BaLaNO [R3m] | HSE06 | ΔE$_{f}$: -1.98 eV per atom
TaNiPt [C2/m], superlattice with 2/2 periodicity | r2SCAN | ΔE$_{f}$: -0.53 eV per atom
Ba$_{2}$Cu$_{3}$ [R$\bar{3}$m] | vdW-DF (remark: doubtful: it includes the strain energy of another functional's geometry) | ΔE$_{f}$: -0.12 eV per atom
PtTeS [P3m1] | RPA@r2SCAN | ΔE$_{f}$: -0.39 eV per atom
Ga$_{2}$AlInSe$_{2}$S$_{2}$ [P3m1], superlattice with 2/2 periodicity | r2SCAN+D3(BJ) | ΔE$_{f}$: -0.77 eV per atom
Zn$_{2}$SnGeAs$_{4}$ [Pc], superlattice with 2/2 periodicity | SCAN+rVV10 (remark: doubtful: it includes the strain energy of another functional's geometry) | ΔE$_{f}$: -0.16 eV per atom
BiInAsP [R3m], superlattice with 1/1 periodicity | PBEsol | ΔE$_{f}$: 0.07 eV per atom
Ba$_{2}$Mg$_{2}$BiSbH$_{2}$ [P4mm], superlattice with 1/1 periodicity | LDA (remark: doubtful: it includes the strain energy of another functional's geometry) | ΔE$_{f}$: -0.74 eV per atom
YSiGe [P6/mmm], 4 + 4 superlattice | mBEEF (remark: doubtful: it includes the strain energy of another functional's geometry) | ΔE$_{f}$: -0.45 eV per atom
HfInN$_{2}$ [P4/mmm], superlattice with 1/1 periodicity | r2SCAN | ΔE$_{f}$: -0.71 eV per atom
MnRhZn2 [P4/mmm] | r2SCAN-L (remark: doubtful: it includes the strain energy of another functional's geometry) | ΔE$_{f}$: -0.26 eV per atom
SrCaAu$_{2}$Bi$_{2}$ [P3m1], superlattice with 2/2 periodicity | OFR2 (remark: doubtful: it includes the strain energy of another functional's geometry) | ΔE$_{f}$: -0.74 eV per atom
Ta2WFe [P4/mmm] | HSE06 (remark: doubtful: it includes the strain energy of another functional's geometry) | ΔE$_{f}$: 0.03 eV per atom
LaSc3As4 [Cmmm] | PBEsol | ΔE$_{f}$: -1.38 eV per atom
EuLiTeF [P4/nmm] | mBEEF (remark: doubtful: it includes the strain energy of another functional's geometry) | ΔE$_{f}$: -2.42 eV per atom
Sc$_{2}$Se$_{3}$, sheet | WC (remark: doubtful: it includes the strain energy of another functional's geometry) | ΔE$_{f}$: -1.68 eV per atom